Calculated properties

1. NbRb3S4 in Pnma, #62: r2SCAN+rVV10 E_above_hull 0.0 meV atom⁻¹, atomization energy per atom 4.17 eV/atom, ρ 3.15 g/cm³
2. Lu2CaO4 in Cmcm, #63: DFT (r2SCAN) Lu–O nearest-neighbor distance 2.15 angstrom, Ca–O nearest-neighbor distance 2.29 angstrom